Calculated properties

| compound | system | functional | remark | core-level Ru 3d5/2 binding-energy shift (relative to Ru bonded to 7 C in gaseous Ru(dmbd)(CO)3, after adding the adsorbate-free surface's work function) [eV] |
|---|---|---|---|---|
| pristine RuAl (110) facet | Ru atom (in C8H10O2Ru; bonded to 6 C, and to 2 Al of the surface) of reacted tricarbonyl(2,3-dimethylbutadiene)ruthenium (split into C8H10O2Ru (on Al and Ru) and CO (on Ru)), θ = 1.00 nm⁻² | PBEsol ΔSCF on r2SCAN+rVV10 geometries | not checked against measurements; other products may be lower; less sure for a transition metal in a compound | -2.70 |